Computed values

We ran B3LYP-D4/C-PCM on the intermediate in the aqueous cleavage of the Ge-O bond of GeH(GeH3)2-OH (a cluster model of germanium) by acid hydrolysis with H3O⁺ (3 further explicit waters, etchant at 1 mol/L, associative path; at this point: adduct) and found that its length of the Ge–O bond to the leaving group is 2.013 Å.